{"formula": "amorphous InGaZnO4 of low density (4.75 g/cm³)", "case": "Ga atom (bonded to 4 O; 3.98 Å from the defect) at an O vacancy holding one H (charge -1; as H on metal; the missing O was bonded to 1 Ga and 2 Zn; nearest metals Ga at 1.8 Å, Zn at 2.3 Å, Zn at 2.7 Å, In at 3.1 Å and Ga at 3.8 Å)", "xc": "LAK on r2SCAN geometries", "remark": "such values missed their lab check; a learned potential made the glass; metals trap two of the electrons, and in HSE06 such forms are almost never as stable as charge +1", "nuclear quadrupole coupling constant C_Q of ⁷¹Ga [MHz]": 35.4}